Simulation summary

- freestanding (101)-oriented tetragonal HfO2 (P42/nmc) thin film with a thickness of 6 cation layers, indexed on a 3.6 × 3.6 × 5.2 Å cell, bare, doped with 1 La for Hf and 1 F for O per 45 Å² cell, dopants in the middle layers: r2SCAN+rVV10 (remark: not checked against measurements; the doped film is only metastable) solution energy (taking up hexagonal La2O3 and HF and giving off monoclinic HfO2 and H2O) -0.645 eV per La, vacuum-level step change abs(ΔE_vac(doped) − ΔE_vac(undoped)) 0.29 eV
- freestanding (101)-oriented tetragonal ZrO2 (P42/nmc) thin film with a thickness of 6 cation layers, indexed on a 3.6 × 3.6 × 5.2 Å cell, bare, doped with 1 La for Zr and 1 interstitial H per 45 Å² cell, dopants in the middle layers: r2SCAN on r2SCAN+rVV10 geometries (remark: not checked against measurements) energy to dissolve hexagonal La2O3 along with H2O in the host and precipitate monoclinic ZrO2 0.254 eV per La, vacuum-level step change abs(ΔE_vac(doped) − ΔE_vac(undoped)) 0.33 eV
- freestanding (101)-oriented tetragonal Hf0.5Zr0.5O2 (P42/nmc) thin film with a thickness of 6 cation layers, indexed on a 3.6 × 3.6 × 5.2 Å cell, Hf and Zr in alternate planes, bare, doped with 1 La for Hf and 1 interstitial H per 45 Å² cell, dopants in the middle layers: PBEsol on r2SCAN+rVV10 geometries (remark: not checked against measurements; the doped film is only metastable) energy to dissolve hexagonal La2O3 along with H2O in the host and precipitate monoclinic HfO2 0.112 eV per La, vacuum-level step change abs(ΔE_vac(doped) − ΔE_vac(undoped)) 0.32 eV